Computed values

fluorine-terminated m-ZrO₂(1̄11) with a F surface density of 18.0 nm⁻², reaction Zr(dmae)* + 3 F* → Zr vacancy + ZrF3(dmae)(g) (dmae = 2-dimethylaminoethoxide) at a top Zr atom (originally bonded to 6 F; already out on the surface, 6.4 Å from its lattice site), rebuilt surface, 1.33 nm² simulation cell | HSE06-D3(BJ)//r²SCAN+rVV10 (remark: not checked against measurements; the surface has many rebuilt forms, and lower ones may exist; the surface is metastable, as it has a lower form) | desorption energy of the etch product 3.17 eV
ScF₃(100) (6-fold coordinated site), reaction Sc(OCH3)3* → Sc vacancy + Sc(OCH3)3(g) at a top Sc atom (originally bonded to 6 F), cell area 1.62 nm² | r²SCAN+rVV10 (remark: not checked against measurements; includes a rearrangement of the surface; the vacancy's form may be peculiar to r2SCAN+rVV10) | desorption energy of the etch product 4.86 eV
ZrF₄(1̄11) in the β phase, reaction ZrH* + 3 F* → Zr vacancy + ZrHF3(g) at a top Zr atom (originally bonded to 6 F), cell area 1.80 nm² | r²SCAN+rVV10 (remark: not checked against measurements) | desorption energy of the etch product 2.61 eV
LaCl₃ (101̄0), reaction La(dmae)3* → La vacancy + La(dmae)3(g) (dmae = 2-dimethylaminoethoxide) at a top La atom (originally bonded to 8 Cl), cell area 1.96 nm² | rev-vdW-DF2//r²SCAN+rVV10 (remark: not checked against measurements) | desorption energy of the etch product 4.60 eV
GaF₃(011̄2) (6-fold coordinated site), reaction Ga(C2H5)2* + F* → Ga vacancy + GaF(C2H5)2(g) at a top Ga atom (originally bonded to 6 F), cell area 2.01 nm² | RPBE//r²SCAN+rVV10 (remark: not checked against measurements; a state may be metastable) | desorption energy of the etch product 1.37 eV